Computed values

* (2×1)-reconstructed Ge(100) surface with each dimer atom capped by a single F, etch step (*Ge)2(*GeF)GeF + H2O(g) → (*Ge)2(*GeF)Ge(OH) + HF(g) (H2O replacing F), periodic slab with a lateral area of 1.28 nm²: transition-state theory on rev-vdW-DF2//r²SCAN+rVV10 (remark: r2SCAN+rVV10 missed its lab check on barriers; the products lie above the transition state) log10 of the forward rate per vacant site (s⁻¹) from the gas at a reactant partial pressure of 1 Torr and 25 °C 2.9, log10 of the forward rate per vacant site (s⁻¹) from the gas at a reactant partial pressure of 1 Torr and 250 °C 2.4, log10 of the forward rate per vacant site (s⁻¹) from the gas at a reactant partial pressure of 1 Torr and 600 °C 2.3, log₁₀ of the surface reaction rate constant k (s⁻¹) from the adsorbed state at 25 °C 3.4, log₁₀ of the surface reaction rate constant k (s⁻¹) from the adsorbed state at 250 °C 7.0, log₁₀ of the surface reaction rate constant k (s⁻¹) from the adsorbed state at 600 °C 8.9
* HfO2 [Pca21], Al on Hf's site next to N on O's site, charge +3, spin 1/2, on the O site with 3 Hf at a mean 2.10 Å, about C1 symmetry, nucleus: Hf with 7 O at 2.09 to 2.25 Å, 3.17 Å from the atom with the most spin: DD-PBE0 on HSE06 geometries (remark: the electron may be partly the host's own; the isotropic part lacks core polarization) A_iso(¹⁷⁷Hf) 13.0 MHz, ¹⁷⁷Hf anisotropic hyperfine parameter b (A∥ = a + 2b) 1.34 MHz
* a single Mg adatom at an A step (with a square microfacet) of Ni(111): RPBE first-neighbor distance to Ni at the foot of the step 2.57 Å, q_Bader at the step foot 1.30 e, magnitude of the Hirshfeld-partitioned spin moment at the step foot 0.06 μ_B
* La-atom interstitial in amorphous SiCN:H film material with hydrogen concentration of 21 at.%, charge state +1, EF at midgap, averaged over the lowest-energy site of each cell: HSE06 on r²SCAN geometries (remark: not checked against measurements; the glass is a bond-switching model; the guest binds to a flaw of the glass in some cells; the glass settled further in some cells) solution energy relative to an isolated La atom -7.71 eV
* hexagonal NbN [P-6m2], calcium diffusing by the vacancy mechanism, Nb-site substitutional–vacancy pair, vacancy also on the Nb site: PBEsol on r²SCAN geometries (remark: not checked against measurements; a structure wasn't relaxed in its final electronic state) solute–vacancy binding enthalpy at 0 K (positive when the pair is bound) 0.69 eV
* a-InGaZnO (In:Ga:Zn = 3:1:1), Ga atom (neighbours O at 1.81, 1.83, 1.86 and 1.88 Å; nearest metal Zn at 3.01 Å), quenched sample no. 8, free of defects: r²SCAN ΔSCF (remark: not checked against measurements; a learned potential made the glass) Ga 2p XPS binding energy shift vs. the mean over Ga atoms in the defect-free film -0.36 eV
* PtSSe-on-GaS heterobilayer in the AbbA CbA stacking, PtSSe planes S-Pt-Se bottom to top, stacking notation starts at the bottom, capitals mark anions, common in-plane lattice imposed on the layers: optB86b-vdW (remark: not checked against measurements) potential step ΔV (upper minus lower vacuum) 480.3 mV, interlayer C-mode frequency (rigid-layer approximation) 20.2 cm^-1, layer-breathing mode (LBM) frequency for rigid layers 26.9 cm^-1
* borosilicate glass (Si₃₀B₈O₇₂ model, Si:B = 15:4), one He atom, at one cell's bottleneck, in a ring of 8 Si, 3 B and 11 O atoms, centred 1.99 Å from the nearest atom of the undisturbed glass, closest contact He to O 2.34 Å: r²SCAN+rVV10 (remark: not checked against measurements; the glass is a bond-switching model) permeation energy barrier ΔE_perm (top of the easiest pathway through the glass, with the free gas as zero) 0.20 eV, diffusion barrier (highest point on the lowest-barrier path through the glass, relative to the lowest-energy site) 0.24 eV, ΔE_ZPE for the barrier to permeation 0.04 eV
* Si-I, arsenic–selenium complex (As_Si–Se_Si), charge 0, spin 1/2, about C3v symmetry, nucleus: Si with 4 Si at 2.36 Å, 5.81 Å from the atom with the most spin, mean of 6 alike: PBEsol on HSE06 geometries (remark: probably depends on the cell's size; the isotropic part lacks core polarization) ²⁹Si isotropic hyperfine coupling constant -19.7 MHz, axial component b of the ²⁹Si hyperfine tensor (A∥ = a + 2b) -0.36 MHz
* the first transition state in the aqueous oxidation of the Si-Si bond of Si(OH)3-Si(OH)3 (a cluster model of silicon) by peracetic acid, 3 further explicit waters, etchant at 1 mol/L, multistep oxidation; at this point: Si-O forms: B3LYP-D4/C-PCM Si(central)–Si(leaving) bond length 2.351 Å, imaginary frequency (absolute value) 71 cm^-1, interatomic distance r(Si-O) for the developing bond 2.855 Å, entering group–reaction centre–leaving group angle 79 degrees
* WSe₂, knocked-on tungsten atom, 2H polytype, coordination 6 to Se, 150-atom box at 0 K, r2SCAN+rVV10-relaxed lattice, recoil direction about 3° from [10-10], 65° away from a neighbour bond, impact parameter 1.5 Å relative to the W atom 2.9 Å ahead, single 29.7 eV recoil trajectory: HSE06 on r²SCAN geometries (remark: not checked against measurements) highest potential energy of any trajectory frame, referenced to the ideal crystal 26.66 eV
* pristine Ru(0001), band of the C-O stretch of O bonded to C and Ru (the higher in wavenumber of 2 such; one mode per cell) at the reacting site before the step W(CO)5* → W(CO)4* + CO* (earlier: W(CO)6 dissociates at its bond to CO), lateral cell size 1.0 nm²: rev-vdW-DF2 avg. bond length (stretching bonds) 1.230 Å